Simulation summary

| crystal | system | method | remark | C_Q (e²qQ/h) of ⁶⁷Zn [MHz] | quadrupolar asymmetry parameter ηQ |
|---|---|---|---|---|---|
| non-crystalline InGaZnO4 formed by cooling at 3 kelvin per picosecond | Zn atom (bonded to 4 O; 2.96 Å from the defect) at an O vacancy holding two H (charge +2; as one H on metal and a hydroxyl; the missing O was bonded to 2 In and 1 Ga; nearest metals Ga at 1.9 Å, In at 2.0 Å, In at 2.3 Å, Ga at 3.3 Å and Zn at 3.6 Å) | r²SCAN | such values missed their lab check; a learned potential made the glass | 31.4 | 0.69 |